r²SCAN+rVV10 predicts that neutral antisite Ge on the Te sublattice (site 3 of 4) in SnGe3Te4 (Pm) (32-atom supercell, elemental reference states) has a formation energy of 1.58 eV.
DFT (PBEsol) predicts that a neutral native Zr interstitial in Ba3ZrTi2O9 (Amm2) (30-atom supercell, elemental reference states) has a formation energy of 5.54 eV.
r²SCAN+D3(BJ) gives a neutral S-site vacancy (site 3 of 6) in Hf5S6Se2Te2 (Cm) (30-atom supercell, elemental reference states) a formation energy of 4.55 eV.
hybrid DFT (HSE06) predicts that a neutral O interstitial in Sn4GeSi9 (Cm) (42-atom cell, from the pure elements) (remark: doubtful: it includes the strain energy of another functional's geometry) has a formation energy of -2.62 eV.
DFT (r2SCAN) gives a neutral La-site vacancy (site 1 of 3) in La5Pt2Sn (Fmmm) (32-atom supercell, elemental reference states) a formation energy of 1.04 eV.
vdW-DF3-opt2 predicts that a neutral Zn-site vacancy in CaZr2Zn6 (P6/mmm) (27-atom supercell, elemental reference states) (remark: doubtful: it includes the strain energy of another functional's geometry) has a formation energy of 1.69 eV.
hybrid DFT (HSE06) gives neutral antisite Mg on the Pt sublattice (site 1 of 4) in Mg2ZrPt9 (P4/mmm) (24-atom supercell, elemental reference states) (remark: doubtful: it includes the strain energy of another functional's geometry) a formation energy of 0.41 eV.
r²SCAN+SOC predicts that a neutral H interstitial defect in NbRhPtZn (I-4m2) (32-atom supercell, elemental reference states) (remark: doubtful: it includes the strain energy of another functional's geometry) has a formation energy of 0.64 eV.
DFT (r2SCAN) gives a neutral Nb-site vacancy (site 1 of 2) in Nb3MoN4 (P-6m2) (32-atom supercell, elemental reference states) a formation energy of 2.35 eV.
HSE06+D3(BJ) predicts that neutral antisite Sb on the Te sublattice (site 3 of 8) in Bi2Sb4SeTe8 (P3m1) (45-atom supercell, elemental reference states) (remark: doubtful: it includes the strain energy of another functional's geometry) has a formation energy of 1.25 eV.
DFT (r2SCAN) predicts that a neutral Si-site vacancy (site 11 of 11) in Sn2GeSi11 (Cm) (42-atom supercell, elemental reference states) (remark: doubtful: it includes the strain energy of another functional's geometry) has a formation energy of 3.54 eV.
SevenNet-l3i5 (machine-learned potential) gives a neutral As vacancy (next to 2 Al and 2 In) in In3AlAs4 (P-4m2) (32-atom cell, from the pure elements) a formation energy of 2.75 eV.
DFT (PBEsol) predicts that a neutral Cu-site vacancy (site 1 of 3) in Ti5Cu3Al2 (P3m1) (40-atom supercell, elemental reference states) has a formation energy of 1.38 eV.
DFT (r2SCAN) predicts that a neutral Y-site vacancy (site 2 of 3) in Y5CS5 (P-1) (33-atom supercell, elemental reference states) has a formation energy of 3.89 eV.
DFT (PBEsol) gives a neutral Cd-site vacancy in Mg2CdZnO4 (P4/mmm) (32-atom supercell, elemental reference states) a formation energy of 3.44 eV.
DFT (r2SCAN) predicts that a neutral As vacancy (next to 3 Ga and 1 In) in In5Ga2P5As2 (Cm) (42-atom cell, from the pure elements) has a formation energy of 3.40 eV.
r²SCAN+rVV10 predicts that neutral antisite Co on the Hf sublattice (site 2 of 2) in Hf3ZrCo4 (R-3m) (32-atom supercell, elemental reference states) (remark: doubtful: it includes the strain energy of another functional's geometry) has a formation energy of 1.55 eV.
DFT (PBEsol) predicts that neutral antisite As on the Ir sublattice in LaIrAs2 (R-3m) (32-atom supercell, elemental reference states) has a formation energy of 2.65 eV.
PET-MAD-S 1.6 (machine-learned potential) predicts that a neutral P-site vacancy (site 3 of 4) in HfZr3P4 (P3m1) (32-atom supercell, elemental reference states) has a formation energy of 3.84 eV.
DFT (r2SCAN) gives a neutral F interstitial in PbReF6 (R-3) (32-atom cell, from the pure elements) (remark: doubtful) a formation energy of -2.36 eV.
DFT (r2SCAN) predicts that neutral antisite Cd on the Hg sublattice (site 2 of 3) in CdHgSe2 (P3m1) (36-atom supercell, elemental reference states) has a formation energy of -1.03 eV.
hybrid DFT (HSE06) gives neutral antisite Cu on the Zr sublattice in ZrCuSn (P31m) (27-atom supercell, elemental reference states) (remark: doubtful: it includes the strain energy of another functional's geometry) a formation energy of 1.45 eV.
GAM predicts that a neutral Al-site vacancy (site 3 of 3) in TaCo6Al5 (Cmmm) (36-atom supercell, elemental reference states) (remark: doubtful: it includes the strain energy of another functional's geometry) has a formation energy of 3.98 eV.
hybrid DFT (HSE06) predicts that neutral antisite Pd on the Cu sublattice (site 3 of 4) in Sc3PdCu8 (P3m1) (36-atom supercell, elemental reference states) (remark: doubtful: it includes the strain energy of another functional's geometry) has a formation energy of -1.00 eV.
hybrid DFT (HSE06) gives neutral antisite Nb on the Hf sublattice (site 2 of 2) in Hf3ZrNb2N6 (P-6m2) (48-atom supercell, elemental reference states) (remark: doubtful: it includes the strain energy of another functional's geometry) a formation energy of 1.24 eV.
DFT (r2SCAN) gives a neutral Sn-site vacancy in Pd9AuSn2 (P4/mmm) (24-atom supercell, elemental reference states) a formation energy of 3.31 eV.
DFT (PBEsol) gives a neutral Nb-site vacancy in Hf2TaNbC4 (R-3m) (32-atom supercell, elemental reference states) a formation energy of 7.13 eV.
hybrid DFT (HSE06) gives a neutral Zr-site vacancy in ZrNiGe2 (P4/nmm) (32-atom supercell, elemental reference states) (remark: doubtful: it includes the strain energy of another functional's geometry) a formation energy of 4.13 eV.
DFT (PBEsol) gives a neutral Li interstitial defect in Ba2Zr6O13 (C2/m) (42-atom supercell, elemental reference states) a formation energy of 0.28 eV.
r²SCAN+rVV10 predicts that a neutral S-site vacancy (next to 4 Ni) in Ni6AgS8 (R-3) (30-atom supercell, elemental reference states) (remark: doubtful: it includes the strain energy of another functional's geometry) has a formation energy of 1.13 eV.
DFT (PBEsol) gives a neutral Cs-site vacancy in Cs2BiCl5 (I4mm) (32-atom supercell, elemental reference states) a formation energy of 4.93 eV.
r²SCAN+rVV10 predicts that a neutral Te-site vacancy in Cs2TeCl4I2 (I4/m) (36-atom supercell, elemental reference states) has a formation energy of 3.88 eV.